| crystal | system | method | wave number within the harmonic approximation [cm⁻¹] | ω_harm (defect H → D) [cm⁻¹] |
|---|---|---|---|---|
| C-type yttrium sesquioxide | Hf substitutional on Y next to H at an interstitial site, charge 0, C1 symmetry, local vibrational mode: the 3rd highest of 3 | r2SCAN | 942 | 696 |